Computed values

free-standing Hf0.5Zr0.5O2 slab (parent phase: tetragonal P42/nmc, orientation: (100), cation layers: 8), Miller indices referred to a 3.6 × 3.6 × 5.2 Å cell, alternating Hf and Zr planes, 1 H2O adsorbed per 37 Å² cell on each surface by r²SCAN+rVV10 (remark: not checked against measurements; it may have no barrier to the lower form; sensitive to the arrangement of H; only metastable) => magnitude of the vacuum-level offset between the two faces 0.00 eV